Simulation summary

crystal  symmetry  case  theory  shortest Co–Co distance [Å]  shortest Co–Si distance [Å]  shortest Si–Si distance [Å]
CoSi₂  Fm3̄m, no. 225  randomly distributed Co_Si substitutional defects, 12.1 per 100 lattice sites, i.e. 18% of the Si sublattice, ferromagnetic initialization  PBEsol  2.23  2.24  2.60